When a sheet of ReSSe is calculated with DFT-PBEsol (remark: doubtful: it includes the strain energy of another functional's geometry), the E_f is -0.25 eV/atom.
When AlCu3 [Pmm2] is calculated with RPBE (remark: doubtful: it includes the strain energy of another functional's geometry), the E_f is -0.11 eV/atom. Experiment gives AlCu3 (phase not stated) a formation enthalpy of -16.8 kcal/mol (298 K).
When Ge3O8W [C2] is calculated with DFT-PBE, the E_f is -1.54 eV/atom.
When Sr2ZrRuO6 [P4/mmm] is calculated with LAK (remark: not the ground state; doubtful: it includes the strain energy of another functional's geometry), the E_f is -2.85 eV/atom.
When half-Heusler NiSnTi is calculated with PW91, the E_f is -0.54 eV/atom.
When Ba2O9SrTi3 [Amm2] is calculated with vdW-DF-cx (remark: doubtful: it includes the strain energy of another functional's geometry), the E_f is -3.47 eV/atom.
When Co3IrSi4 [R3] is calculated with revPBE, the E_f is -0.55 eV/atom.
We ran SevenNet-0 (machine-learned potential) on O6PbRuSr2 [P4/mmm] and found that its E_f is -1.69 eV/atom.
When Hg5S7SeZn3 [P3m1] is calculated with PET-OMat-S (machine-learned potential), the E_f is -0.34 eV/atom.
When Cd2HgS2Se [P3m1] is calculated with vdW-DF, the E_f is -0.62 eV/atom.
When LaLuMgSe4 [I4mm] is calculated with vdW-DF-C09 (remark: doubtful: it includes the strain energy of another functional's geometry), the E_f is -1.48 eV/atom.
We ran BLYP on CoRu [Pm-3m] (remark: doubtful: it includes the strain energy of another functional's geometry) and found that its E_f is 0.42 eV/atom.
We ran RPBE on O6Pb2SbSc [Amm2] and found that its E_f is -1.60 eV/atom.
When O4VW [P2/m] is calculated with RPBE (remark: doubtful: it includes the strain energy of another functional's geometry), the E_f is -2.05 eV/atom.
We ran DFT (r2SCAN) on TiTaGe2 [R-3m] (remark: doubtful: it includes the strain energy of another functional's geometry) and found that its E_f is -0.25 eV/atom.
We ran DFT-PBE on MoP [P63/mmc] (remark: doubtful: it includes the strain energy of another functional's geometry) and found that its E_f is -0.22 eV/atom.